DFT results

formula  system  theory  remark  result
gas-phase reaction Pt(PF3)4 → Pt(PF3)3 + PF3  -  a collision-limit estimate on ωB97M-V//PBE0-D3(BJ)  not checked against measurements  log₁₀ of the upper-bound high-pressure-limit rate coefficient in s⁻¹ at 200 °C 8.5; log₁₀ of the upper-bound high-pressure-limit rate coefficient in s⁻¹ at 300 °C 10.7; log₁₀ of the upper-bound high-pressure-limit rate coefficient in s⁻¹ at 400 °C 12.3
monoclinic (P21/c) Hf0.5Zr0.5O2 with Y on 6.25% and Ga on 6.25% of cation sites and compensating vacancies on 3.12% of O sites  stress-free, one quasi-random Hf14Zr14Y2Ga2O62 cell  r2SCAN+rVV10  -  calculated density 7.591 g cm⁻³; effective IR-active phonon frequency 328 cm⁻¹
amorphous InGaZnO4 generated with a cooling rate of 270 K/ps  O atom (bonded to 3 Ga; 3.93 Å from the defect) at interstitial H (charge +1; as a hydroxyl; nearest metals Ga at 2.3 Å, Ga at 2.5 Å, In at 3.2 Å, Ga at 3.4 Å and In at 3.5 Å)  HSE06 on r2SCAN geometries  such values missed their lab check; a learned potential made the glass; includes a lasting rearrangement of the glass  ¹⁷O quadrupolar coupling constant C_Q 6.54 MHz
monoclinic zirconium(IV) oxide  pair made of hydrogen in an interstitial position and carbon incorporated on the oxygen sublattice, charge +3, at a 3-fold site of O, C1 symmetry, local vibrational mode: the 4th highest of 5, mainly a stretch of O-C  r2SCAN  its lab check passed, but had no case like this  ¹²C→¹³C isotope shift of the harmonic frequency for the defect's C atom -22.2 cm⁻¹; Δω_harm (¹⁶O → ¹⁸O at an O site 1.44 Å from the defect C) -18.0 cm⁻¹
amorphous InGaZnO_x (In/Ga/Zn molar ratio 10/1/1)  O atom (bonded to 2 In and 1 Zn; 2.75 Å from the defect) at interstitial H (charge -1; as H on metal; nearest metals In at 1.8 Å, In at 2.1 Å, In at 2.9 Å, In at 2.9 Å and In at 3.2 Å)  LAK on r2SCAN geometries  such values missed their lab check; a learned potential made the glass; usually not the lowest form at this charge  ¹⁷O quadrupolar coupling constant C_Q 4.20 MHz
wz-Al0.75Sc0.25N with a cation-site B concentration of 4.17%  stress-free, one quasi-random Al34Sc12B2N48 cell, single domain  HSE06  not checked against measurements  piezoelectric tensor element e33 2.26 C m⁻²; piezoelectric tensor element e31 -0.67 C m⁻²; piezoelectric tensor element e15 -0.21 C m⁻²; effective piezoelectric stress coefficient e31,f of a clamped film -1.88 C m⁻²
cubic SiC (3C, F-43m) with 3.7% of the silicon atoms replaced by gallium (1.8×10²¹ cm⁻³)  periodic array of neutral dopants, at the undoped r2SCAN lattice, no spin-orbit coupling  LAK on r2SCAN geometries  the same calculation in HSE06 missed its lab check  hole optical effective mass 0.790 m0; bare plasma energy 1.77 eV
an isolated pair of neutral Os and Bi atoms  lowest electronic state found, head-on collision, by centre-of-mass energy  scalar-relativistic r2SCAN  not checked against measurements; lacks spin-orbit coupling, which matters here  minimum internuclear distance at a collision energy of 1 eV 2.013 angstrom; minimum internuclear distance at a collision energy of 3 eV 1.936 angstrom; minimum internuclear distance at a collision energy of 10 eV 1.786 angstrom; minimum internuclear distance at a collision energy of 30 eV 1.582 angstrom; minimum internuclear distance at a collision energy of 100 eV 1.307 angstrom